## Hf2 P4 Sc1 Y1 in P2/m, no. 10, neutral N interstitial defect, 32 atoms per supercell
GGA-PBEsol results
N(E) within ~0.4 eV of EF: 0.310 states/eV per atom

## As6 Co1 Pd1 in C2/m, no. 12, substitutional P impurity at the As site (site 3 of 4), 1-in-24 replacement
GGA-PBEsol results
N(E) within ~0.4 eV of EF: 0.383 states/eV per atom

## η2-AlCu in C2/m, Ga substituting for Cu (site 2 of 3), 10% Ga
OFR2 results
N(E) within ~0.4 eV of EF: 0.233 states/eV per atom

## Al1 Co2 Si2 in P-3m1, no. 164, substitutional Nb impurity at the Al site, 1-in-6 replacement
HSE results
N(E) within ~0.4 eV of EF: 0.187 states/eV per atom

## L12 TiCo3 in Pm-3m, Au substituting for Co, 1 in 24
r²SCAN results
remark: doubtful
N(E) within ~0.4 eV of EF: 0.710 states/eV per atom
spin polarisation of the electronic states near the Fermi level: -88.31 %
net magnetic moment of the simulation cell (spin only): 20.2 μ_B
maximum site-projected spin moment: 1.388 μ_B

## C1 N1 Si2 Ti4 in P-3m1, no. 164, substitutional Al impurity at the Si site, 1-in-8 replacement
r²SCAN results
N(E) within ~0.4 eV of EF: 0.395 states/eV per atom

## Hf3Ge2 in P4/mbm, Pt substituting for Ge, 1 in 12
OFR2 results
N(E) within ~0.4 eV of EF: 0.690 states/eV per atom

## IrSn in Cmcm
BEEF-vdW results
N(E) within ~0.4 eV of EF: 0.453 states/eV per atom

## YZr2Zn9 in C2/m, Nb substituting for Zr, 1 in 6
BLYP results
N(E) within ~0.4 eV of EF: 0.662 states/eV per atom

## TaNb2WSe8 in Pmm2
N12 results
N(E) within ~0.4 eV of EF: 0.593 states/eV per atom

## Zr4NbN4 in I4/m
TM results
N(E) within ~0.4 eV of EF: 0.353 states/eV per atom

## Al3 Cu2 in P-3m1, no. 164, substitutional Ir impurity at the Al site (11-fold site), 1-in-18 replacement
HSE results
N(E) within ~0.4 eV of EF: 0.190 states/eV per atom

## V3Co in Pm-3n, Hf substituting for V, 1 in 24
r²SCAN results
N(E) within ~0.4 eV of EF: 0.900 states/eV per atom

## Ba2MnPt3Sn4 in P-4m2
r²SCAN results
N(E) within ~0.4 eV of EF: 0.494 states/eV per atom
spin polarisation of the electronic states near the Fermi level: -0.44 %
maximum site-projected spin moment: 4.185 μ_B

## C1 N1 Zr3 in R3m, no. 160, neutral C vacancy, 35 atoms per supercell
GGA-PBEsol results
remark: doubtful: the average over energy may be far from the value at the Fermi level itself, and can even change the other way
N(E) within ~0.4 eV of EF: 0.612 states/eV per atom

## Ge4 Pd3 in R-3m, no. 166, substitutional Co impurity at the Pd site (next to 7 Ge and 1 Pd), 1-in-12 replacement
r²SCAN results
N(E) within ~0.4 eV of EF: 0.369 states/eV per atom

## κ-Co₃AlC, neutral Co-on-Al antisite, 35 atoms per supercell
optPBE-vdW results
N(E) within ~0.4 eV of EF: 0.848 states/eV per atom
spin polarisation of the electronic states near the Fermi level: -20.03 %
net magnetic moment of the simulation cell (spin only): 4.605 μ_B
maximum site-projected spin moment: 2.095 μ_B

## C7 Mo1 Nb4 Ta2 in R-3m, no. 166
r2SCAN+D3(BJ) results
N(E) within ~0.4 eV of EF: 0.379 states/eV per atom

## L21 MnFe₂Al
r²SCAN results
remark: not the ground state
N(E) within ~0.4 eV of EF: 0.833 states/eV per atom
spin polarisation of the electronic states near the Fermi level: -43.81 %
maximum site-projected spin moment: 2.626 μ_B

## Au4 In2 Sb1 Sn1 in I4/mmm, no. 139, substitutional Bi impurity at the Sn site, 1-in-4 replacement
HSE results
N(E) within ~0.4 eV of EF: 0.362 states/eV per atom

## Ga3 Ge1 Ni4 in R3, no. 146, neutral Ga-on-Ni antisite (next to 6 Ga, 1 Ge and 6 Ni), 32 atoms per supercell
r²SCAN results
N(E) within ~0.4 eV of EF: 0.320 states/eV per atom

## C4 O3 Zr8 in C2/m, no. 12, neutral H interstitial defect, 30 atoms per supercell
GAM results
N(E) within ~0.4 eV of EF: 0.347 states/eV per atom

## PtCu3 in R-3m, Zn substituting for Cu (site 2 of 4), 4.17% Zn
r2SCAN+D3(BJ) results
N(E) within ~0.4 eV of EF: 0.340 states/eV per atom

## Ir1 Sc1 Y1 in P31m, no. 157, substitutional Hf impurity at the Y site, 1-in-9 replacement
SOGGA results
N(E) within ~0.4 eV of EF: 0.984 states/eV per atom